Simulation summary

Q: What does HSE06 on r2SCAN geometries give for an O atom (bonded to 1 In, 1 Ga and 2 Zn at 1.84 to 2.34 Å) in low-density a-InGaZnO4 (ρ = 5.53 g/cm³) (sample 2, generated by quenching, no defect introduced) (remark: such values missed their lab check; a learned potential made the glass)?
A: The ¹⁷O quadrupolar coupling constant C_Q is 3.77 MHz.

Q: What does ωB97M-V//r2SCAN+rVV10 give for bis(cyclopentadienyl)dimethylhafnium adsorbed on a full inhibitor layer of acetic acid (bound by AcOH + OH* → C2H3O2* + H2O; 3.4 per nm²), less one molecule per cell, on a-SiO2 with an OH site density of 4.1 sites/nm² (lateral cell area: 1.45 nm²) (remark: not checked against measurements; one patch of a glass that a learned potential made; the slab has a lower form)?
A: The adsorption energy of the intact molecule, negative when bound is -0.89 eV.